Calculated properties

Mg_Hf in o-HfO2 (Pca21, orthorhombic) (charge -1, spin 1/2, about C1 symmetry, nucleus: Hf with 7 O at 2.02 to 2.24 Å, 2.24 Å from the atom with the most spin) was studied in PBEsol on HSE06 geometries (remark: this charge is never the stable one; the electron may be partly the host's own), where its local spin population from Voronoi analysis equals -0.008 electrons.